{"formula": "IrCo2", "sg": "P-6m2", "case": "(11-20) surface, 6.5 Å film", "xc": "DFT (PBEsol)", "remark": "not the ground state", "vacuum work function [eV]": 4.71}
{"formula": "Ir2CoGe4", "case": "(110) thin film, around 10 Å in thickness, indices relative to the ordered structure's axes, outermost Ge exchanged for Al", "xc": "r2SCAN meta-GGA", "vacuum work function [eV]": 4.52}
{"formula": "trigonal ZrTiMn4", "sg": "P-3m1, trigonal", "case": "(10-10) surface plane, d_slab = 12.4 Å", "xc": "HSE06 hybrid DFT", "vacuum work function [eV]": 3.57}
{"formula": "Fe3Ir8", "case": "(100) film, about 8 Å thick ({510} on the underlying cubic axes), with Rh for the outermost Ir", "xc": "HSE06 hybrid DFT", "remark": "doubtful", "vacuum work function [eV]": 4.80}
{"formula": "tetragonal HfNbSn", "sg": "I4/mmm, tetragonal", "case": "(001) surface plane, d_slab = 22.7 Å", "xc": "DFT-LDA", "vacuum work function [eV]": 4.40}
{"formula": "hexagonal LaIrZn", "sg": "P-6m2, hexagonal", "case": "(11-20) surface plane, d_slab = 4.3 Å", "xc": "r2SCAN meta-GGA", "vacuum work function [eV]": 2.97}
{"formula": "InGa3", "sg": "I4/mmm", "case": "(100) surface, 10.2 Å film", "xc": "v2-sregTM", "vacuum work function [eV]": 4.20}
{"formula": "Ga-III", "sg": "I4/mmm", "case": "(110) surface, 9.9 Å film", "xc": "PBEsol+D3", "vacuum work function [eV]": 4.43, "experimental value": "Ga (phase not stated): work function 4.2 eV (polycrystal or average over low-index faces)"}
{"formula": "tetragonal Ni2ZrGe2", "sg": "P4/nmm, tetragonal", "case": "(100) surface plane, d_slab = 3.8 Å", "xc": "HSE06 hybrid DFT", "vacuum work function [eV]": 4.46}
{"formula": "MnAu8Cu2", "sg": "C2/m", "case": "(110) surface, 7.7 Å film", "xc": "AM05", "vacuum work function [eV]": 4.55}
{"formula": "rhombohedral LaYPS", "sg": "R3m, rhombohedral", "case": "(11-20) surface plane, d_slab = 4.0 Å", "xc": "r2SCAN meta-GGA", "vacuum work function [eV]": 2.40}
{"formula": "ZrNb2C2", "sg": "Immm", "case": "(100) surface, 6.4 Å film", "xc": "DFT (PBEsol)", "vacuum work function [eV]": 3.43}
{"formula": "trigonal VW3CN3", "sg": "P3m1, trigonal", "case": "(11-20) surface plane, d_slab = 5.7 Å", "xc": "DFT (PBEsol)", "vacuum work function [eV]": 4.64}
{"formula": "Sc5SiSe4", "case": "(100) film, about 9 Å thick ({310} on the underlying cubic axes), with Te for the outermost Se", "xc": "SG4", "vacuum work function [eV]": 3.36}
{"formula": "Y3Co2", "case": "(0001) thin film, thickness of about 12 Å, with substitution of the outermost Y by Dy", "xc": "DFT (PBEsol)", "vacuum work function [eV]": 2.56}
{"formula": "monoclinic Sc4SbBi3", "sg": "P2/c, monoclinic", "case": "(010) surface plane, d_slab = 8.3 Å", "xc": "TASK", "vacuum work function [eV]": 3.71}
{"formula": "TiMn2Ga3", "case": "(100) thin film, film thickness ca. 8 Å, Miller indices {110} in the underlying tetragonal lattice, Al substitution at the outermost Ga positions", "xc": "r2SCAN meta-GGA", "remark": "doubtful", "vacuum work function [eV]": 4.38}
{"formula": "tetragonal HfAsP", "sg": "P4/nmm, tetragonal", "case": "(100) surface plane, d_slab = 14.3 Å", "xc": "HISS", "vacuum work function [eV]": 4.44}
{"formula": "tetragonal LaPtRhGe2", "sg": "P4/nmm, tetragonal", "case": "(100) surface plane, d_slab = 8.5 Å", "xc": "HSE06 hybrid DFT", "vacuum work function [eV]": 4.05}
{"formula": "tetragonal Ni3InAl2", "sg": "P4/mmm, tetragonal", "case": "(110) surface plane, d_slab = 8.3 Å", "xc": "GAM", "vacuum work function [eV]": 4.47}
{"formula": "tetragonal Ru2CuO6", "sg": "P42/mnm, tetragonal", "case": "(100) surface plane, d_slab = 4.5 Å", "xc": "HSE06 hybrid DFT", "vacuum work function [eV]": 6.86}
{"formula": "AuAgSn2", "sg": "P21/m", "case": "(010) surface, 6.5 Å film", "xc": "HSE06 hybrid DFT", "remark": "doubtful: the k-mesh, or the interpolation on it, may be too coarse", "vacuum work function [eV]": 4.29}
{"formula": "tetragonal Ti2CrZn", "sg": "P4/mmm, tetragonal", "case": "(110) surface plane, d_slab = 10.8 Å", "xc": "r2SCAN meta-GGA", "vacuum work function [eV]": 4.47}
{"formula": "hexagonal YCuIn", "sg": "P-62m, hexagonal", "case": "(10-10) surface plane, d_slab = 12.9 Å", "xc": "r2SCAN meta-GGA", "vacuum work function [eV]": 3.32}